Calculated properties

Formula  Case  Theory  Bond length N-N (at the defect) [Å]
wurtzite AlN  scandium–nitrogen defect pair (Sc_{Al}–Nᵢ), charge state +2, C1 symmetry, close to Cs  HSE06 at r2SCAN's lattice  1.171
ferroelectric orthorhombic HfO₂  nitrogen–nitrogen defect pair (NO–NO), charge state +1, 3-fold coordinated O site, C1 symmetry  RPBE at r2SCAN's lattice  1.387